Task: estimate the DFT-r2SCAN result for ZrZnGaAl (Pmmm).
Answer: imaginary dielectric function ε$_2$ (interband only) at 3 eV 22 and imaginary dielectric function ε$_2$ (interband only) at 5 eV 14

Q: What does DFT-r2SCAN give for hexagonal SrLa$_2$Rh (P6$_3$/mmc)?
A: The occupation n_5d per La atom is 2.1, the normalized first moment of the occupied La 5d projected density of states about E$_F$ is -1.77 eV, the occupation n_4f per La atom is 0.2, the normalized first moment of the occupied La 4f projected density of states about E$_F$ is -2.24 eV, the occupation n_4d per Rh atom is 8.3 and the normalized first moment of the occupied Rh 4d projected density of states about E$_F$ is -2.83 eV.

Q: What does DFT-HSE06 give for MnAu2F8 (P-1)?
A: The theoretical direct gap E$_g$^dir is 1.30 eV and the theoretical band-gap energy (incl. SOC) is 1.25 eV.

Q: What does r2SCAN+U give for TlCo2PaO6 (Cmcm)?
A: The average volume of thallium atoms by Bader partitioning is 35.6 Å³, the average volume of cobalt atoms by Bader partitioning is 10.9 Å³, the average volume of protactinium atoms by Bader partitioning is 15.9 Å³ and the average volume of oxygen atoms by Bader partitioning is 16.8 Å³.

Task: estimate the DFT-r2SCAN result for hexagonal YPdAs (P6$_3$mc).
Answer: Y-4d N(E$_F$) per eV per Y atom 0.25, Pd-4d N(E$_F$) per eV per Pd atom 0.034, As-4s N(E$_F$) per eV per As atom 0.006 and As-4p N(E$_F$) per eV per As atom 0.027

Q: What does DFT-r2SCAN give for tetragonal Ag$_3$Au$_4$In (I4/mmm)?
A: The interband ε$_2$ averaged over 800–2500 nm is 37.

Task: estimate the r2SCAN+rVV10 result for monoclinic C$_{12}$H$_{10}$Cl$_2$HgN$_4$O$_2$ (P2/c).
Answer: formation enthalpy -0.20 eV atom⁻¹

Task: estimate the DFT-r2SCAN result for NaLiReF6 (P-31c).
Answer: magnetisation μ$_{0M}$ 0.30 T

Q: What does r2SCAN+U give for rhombohedral BiMgNi$_2$O$_6$ (R3)?
A: The formation enthalpy is -1.45 eV atom⁻¹.

Task: estimate the DFT-r2SCAN result for RbCl2F7 (P-1).
Answer: effective hole mass along a direction 4° from the a axis 12 m_0

Q: What does DFT-r2SCAN give for orthorhombic SrZn$_7$Al$_5$ (Imm2)?
A: The Sr-4d N(E$_F$) per eV per Sr atom is 0.31, the Zn-3d N(E$_F$) per eV per Zn atom is 0.010 and the Al-3p N(E$_F$) per eV per Al atom is 0.24.

Task: estimate the DFT-r2SCAN result for tetragonal V$_5$W$_4$Cr (P4/mmm).
Answer: magnetization M 0.04 Bohr magnetons per atom